crystal; system; method; remark; P.E. w.r.t. the resting slab and a non-interacting projectile [eV]
amorphous SiO2 slab bearing 1.4 free OH groups per square nanometer; one impact of a neutral 50 eV Ar atom, polar angle 30° from the surface normal, flight line 1.65 Å from O 0.6 Å down from the top and 1.90 Å from Si 1.2 Å down from the top, slab temperature 0 K, taken at the force maximum on the projectile; r2SCAN; "not checked against measurements; one trajectory, not a mean; a learned potential made the glass"; 22.39
Cl-terminated Si(111) (one Cl per surface Si atom); one impact of a neutral 50 eV Ar atom, vertical incidence, aimed 0.1 Å from the highest Si, line passing 0.10 Å from an Cl at z = +2.1 Å and 0.10 Å from an Si at z = 0 (z up from the top), slab 0 K, at the projectile's peak force; r2SCAN; "not checked against measurements; one trajectory, not a mean"; 26.82